DFT results

Task: estimate the HSE06 result for Ca<sub>3</sub>PbS<sub>4</sub> (Cmmm, no. 65).
Answer: calculated minimum direct band gap 3.324 eV